1. elpasolite Cs2NaScBr6 (Fm-3m): r2SCAN+rVV10 volume per atom 33 A^3/atom
2. Zr₃C (P6₃/mmc): r²SCAN volume per atom 19 A^3/atom
3. PbTa₂Se₄ (R3m): r²SCAN volume per atom 24 A^3/atom
4. CaIn₄Sn₃ (P4/mmm): GGA-PBE volume per atom 27 A^3/atom